Computed values

- C11b NbSi2, neutral silicon on the niobium site (Si_Nb), cell size N_atoms = 27: DFT-PBEsol D(E) averaged from about 0.4 eV below to about 0.4 eV above EF 0.359 states/eV per atom